DFT results

1. CrWN₂ (Pmm2): r²SCAN lattice parameter a 2.756 Å, unit cell dimension b 2.787 Å, cell parameter along the c axis 4.804 Å, ρ 11.87 g/cm^3, mean nearest-neighbour distance 2.105 Å, minimum first-shell distance around W 2.115 Å
2. CuAl₂O₄ spinel, +1% axial strain along [111] at fixed cross-section: PBEsol electronic density of states near the Fermi level (within about 0.4 eV) 0.487 states/eV per atom, DOS spin polarization near E_F -69.33 %, largest atomic spin magnetic moment 0.633 μ_B, elastic strain energy 0.732 meV atom⁻¹, stress along the uniaxial loading direction (positive for tension) 2.960 GPa
3. Hf4NbWN6 (Amm2): HSE06 heat of formation -1.38 eV per atom
4. RuFe₂ZnC (P4/mmm), at 5 GPa: TM V/N 11.1 Å³/atom
5. Cd2Ga2Sn3 (P1): HSE12 electronic density of states near the Fermi level (within about 0.4 eV) 0.358 states/eV per atom
6. VAg₃ (I4/mmm): MACE-MPA-0 (machine-learned potential) (remark: not the ground state) incompressibility 86 GPa
7. Zn2SSe (R3m), at 3 GPa: PBEsol+D3 directionally averaged hole effective mass (harmonic mean) 0.301 m0
8. Mg₃S₂Se (R3m): PET-OMat-S (machine-learned potential) elastic stiffness coefficient c44 15.51 GPa, Poisson's ratio (Voigt–Reuss–Hill average) 0.346, polycrystalline longitudinal elastic wave velocity v_l 5.468 km/s, transverse wave speed c_T in a polycrystalline solid 2.654 km/s, θ_D^el 306.4 K
9. Hg₄SSe₂Te (Pmm2), at 2 GPa: PBEsol+D3(BJ) calculated bandgap energy 0.00 eV
10. Ta₆CAs₅ (Amm2): PBEsol V/N 16.9 Å³/atom
11. SrBiO₃ (P2₁/c), -1.5% (010) biaxial strain: PBEsol photon energy at which the absorption coefficient reaches 10 μm⁻¹ 1.103 eV, optical reflectance for 589 nm light 12.46 %, refractive index at a wavelength of 589 nm 2.040, imaginary refractive index (589 nm) 0.282, refractive index at a wavelength of 193 nm 1.877, imaginary refractive index (193 nm) 1.432
12. CaCuZn₂Se₄ (I4̄2m): LDA V/N 23.7 Å³/atom
13. InGaBi2 (Fdd2): OFR2 electronic density of states near the Fermi level (within about 0.4 eV) 0.107 states/eV per atom
14. CdHgZn₃Se₅ (Imm2): PBEsol V/N 24.7 Å³/atom
15. In₃GaAl₃P₇ (R3m): SCAN calculated bandgap energy 1.42 eV
16. Zr₂TiCo₃Cu₆ (Cmcm): r²SCAN+rVV10 electronic density of states near the Fermi level (within about 0.4 eV) 0.362 states/eV per atom
17. Sn₂TiSSe₅ (P3m1): revTPSS directionally averaged hole effective mass (harmonic mean) 0.905 m0
18. Sn₂NiF₆ (P3̄), ferromagnetically ordered: rVV10 directionally averaged hole effective mass (harmonic mean) 3.104 m0, Hill shear modulus 22.58 GPa, Young's modulus (Voigt–Reuss–Hill average) 57.72 GPa, elastic stiffness coefficient c11 81.78 GPa, elastic stiffness coefficient c12 34.22 GPa, elastic stiffness coefficient c13 25.68 GPa
19. IrRu₄Ag (P3m1), at the lattice parameters of IrCo₄Ag: r²SCAN incompressibility 488 GPa
20. NaTlHg₂Sb₂ (P3̄m1): PBEsol heat of formation -0.11 eV per atom
21. ZnSe (R3m), +1.5% (0001) biaxial strain: Stillinger-Weber (force field) elastic strain energy 3.655 meV atom⁻¹, mean in-plane stress (negative in compression) 1.753 GPa
22. Rb₂TlCl₅ (I4mm): LDA (remark: doubtful) directionally averaged hole effective mass (harmonic mean) 1.283 m0
23. TaCu₃ (P6̄m2): r²SCAN θ_D^el 256.9 K
24. Hf₂TaSe₄Te₂ (C2/m), +1.5% [010]/[001] shear strain: MS0 electronic density of states near the Fermi level (within about 0.2 eV) 0.363 states/eV per atom